Calculations on Sc4Au6CuAg [I4mm] with DFT-PBEsol yield a polycrystalline longitudinal elastic wave velocity vl of 4.018 km/s, a polycrystalline shear wave velocity of 2.004 km/s and a Debye temperature from elastic constants of 257.8 K.